DFT results

Task: estimate the SevenNet-l3i5 (machine-learned potential) result for Au$_{6}$PNbS$_{8}$ (P-4m2) (remark: without LO-TO splitting).
Answer: highest zone-center phonon frequency 441 cm⁻¹

Task: estimate the PET-MAD-S 1.6 (machine-learned potential) result for Tl2AgSb (Amm2) (remark: without LO-TO splitting).
Answer: highest zone-center phonon frequency 168 cm⁻¹

Task: estimate the SevenNet-l3i5 (machine-learned potential) result for Li$_{2}$GeO$_{3}$ (lithium metagermanate) (Cc) (remark: without LO-TO splitting).
Answer: highest zone-center phonon frequency 749 cm⁻¹

Task: estimate the SevenNet-l3i5 (machine-learned potential) result for the lanthanum cobalt chromium oxide La$_{2}$CoCrO$_{6}$ (R-3) (remark: without LO-TO splitting).
Answer: highest zone-center phonon frequency 502 cm⁻¹

Task: estimate the PBEsol result for Mn2SnSe4 (I-42m) (remark: without LO-TO splitting).
Answer: highest zone-center phonon frequency 245 cm⁻¹

Task: estimate the rVV10 result for C$_{12}$H$_{4}$N$_{2}$O$_{2}$ (P-1) (remark: without LO-TO splitting).
Answer: highest zone-center phonon frequency 3219 cm⁻¹

Q: What does rVV10 give for CB$_{4}$Cl$_{6}$O (R3m) (P = 0.5 GPa) (remark: without LO-TO splitting)?
A: The highest zone-center phonon frequency is 2110 cm⁻¹.

Task: estimate the optPBE-vdW result for intermetallic ZrCo$_{2}$ (Fd-3m) (remark: without LO-TO splitting).
Answer: highest zone-center phonon frequency 295 cm⁻¹